We ran DFT-PBEsol on Fe3Li3Se4 (space group Cm) (-1.5% biaxial strain in the (001) plane) and found that its lattice parameter a is 9.742 Å, its lattice parameter b is 9.280 Å, its c is 3.851 Å, its calculated density is 4.814 g/cm3, its average nearest-neighbor distance ⟨d_NN⟩ is 2.402 Å and its d_min(Fe–first shell) is 2.361 Å.
We ran revPBE on rock-salt TiN (space group Fm-3m) (+3.6% biaxial strain in the (001) plane, other dimensions held) and found that its density of electronic states g(E) within roughly 0.2 eV on either side of the Fermi level is 0.474 states/eV per atom and its mean Fermi speed is 6.443 10⁵ m/s.
When CdBe4S5 (space group R3m) is calculated with BLYP, the calculated smallest direct gap is 1.747 eV.
When CaAu3 (space group I4/mmm) is calculated with DFT (r2SCAN), the formation energy from the elements is -0.6 eV per atom.
When CaZn2 (space group Imma) is calculated with DFT (LDA), the calculated bandgap is 0.0 eV.
We ran MACE-MPA-0 (machine-learned potential) on Ba2SrTi3O9 (space group Cmmm) (+1.2% uniaxial strain along [100]) and found that its E_strained − E_unstrained is 1.525 meV per atom and its applied uniaxial stress (σ > 0 for tension) is 3.151 GPa.
When TiSi2O6 (space group C222, No. 21) (-2.25% isotropic strain within the (100) plane) is calculated with PET-MAD-S 1.6 (machine-learned potential), the E_strained − E_unstrained is 7.423 meV per atom and the average in-plane stress (tensile positive) is -3.315 GPa.
We ran DFT (LDA) on InLiO (space group P4/mmm, No. 123) and found that its calculated bandgap is 0.0 eV.
We ran DFT (LDA) on TiVSi2 (space group Pmmm, No. 47) (+3.6% [100]/[010] shear strain) and found that its density of electronic states g(E) within roughly 0.2 eV on either side of the Fermi level is 0.678 states/eV per atom, its mean Fermi speed is 3.883 10⁵ m/s, its E_strained − E_unstrained is 10.05 meV per atom and its shear stress σ_s is 6.877 GPa.
When ordered Ge0.25Si0.75O2 (space group Cmmm, No. 65) (ε_biax = +3% in the (001) plane, all other strains zero) is calculated with HSE06@PBE, the calculated bandgap is 5.3 eV.
We ran PET-OMAD-S (machine-learned potential) on WMoO6 (space group P4mm) and found that its cell volume per atom is 14 Å³ per atom.
When Hf3W3Ti2C4 (space group P3m1, No. 156) is calculated with DFT-PBEsol, the formation energy from the elements is -0.2 eV per atom.
When Ag3Cu3Sn2 (space group Pm) (-1% biaxial strain in the (100) plane) is calculated with DFT-PBE, the lattice parameter a is 5.281 Å, the lattice parameter b is 4.552 Å, the c is 5.671 Å, the calculated density is 9.158 g/cm3, the average nearest-neighbor distance ⟨d_NN⟩ is 2.770 Å and the d_min(Sn–first shell) is 2.766 Å.
When KTlI2 (space group P-3m1, No. 164) is calculated with DFT-PBE, the bulk elastic modulus is 12 GPa.
When La2PbTiO6 (space group R-3, No. 148) (+2.4% isotropic strain within the (0001) plane) is calculated with DFT-PBE, the lattice parameter a is 6.276 Å, the c is 14.04 Å, the calculated density is 6.540 g/cm3, the average nearest-neighbor distance ⟨d_NN⟩ is 2.154 Å, the d_min(Pb–first shell) is 2.591 Å and the longest Pb–neighbour distance in the first coordination sphere is 2.591 Å.
We ran DFT (LDA) on FeCo3 (space group P4/mmm) and found that its calculated bandgap is 0.0 eV.
We ran GFN1-xTB (tight binding) on TaMo3S8 (space group P-6m2, No. 187) (ε_biax = +4.5% in the (0001) plane, all other strains zero) (remark: doubtful: it relaxed to a cell whose proportions differ from the given one's by over 8%) and found that its calculated bandgap is 0.0 eV.
We ran vdW-DF-cx on CoNi3 (space group Cmmm, No. 65) (ε_biax = +2% in the (001) plane, all other strains zero) and found that its net magnetization is 0.9 μB per atom. In the lab, unstrained Co0.25Ni0.75 (alloy, Fm-3m) shows a saturation moment per atom of 0.89 μB.
We ran BLYP on cuprite copper(I) oxide (ε_biax = +1.5% in the (001) plane, all other strains zero) and found that its E_strained − E_unstrained is 3.809 meV per atom and its average in-plane stress (tensile positive) is 2.843 GPa.
When K3CuMnO4 (space group Cmcm, No. 63) is calculated with PBE+U, the cell volume per atom is 18 Å³ per atom.
We ran r2SCAN+D3(BJ) on In4AlN2As3 (space group R3m, No. 160) and found that its calculated bandgap is 0.0 eV.
When ordered Mg0.25Cd0.5Zn0.25Te (space group Cm, No. 8) (+3% [100]/[010] shear strain) is calculated with DFT-PBEsol, the calculated smallest direct gap is 1.046 eV.
We ran DFT (r2SCAN) on a nanosheet of Bi3SbTe6 (isotropic in-plane strain of -2.4%) and found that its ionization potential (IP) is 5.1 eV.
We ran DFT-PBEsol on Cu6ZnGe (space group P-6m2, No. 187) (-0.8% isotropic strain within the (0001) plane) and found that its lattice parameter a is 5.116 Å, its c is 4.214 Å, its calculated density is 9.026 g/cm3, its average nearest-neighbor distance ⟨d_NN⟩ is 2.545 Å, its d_min(Ge–first shell) is 2.558 Å and its longest Ge–neighbour distance in the first coordination sphere is 2.582 Å.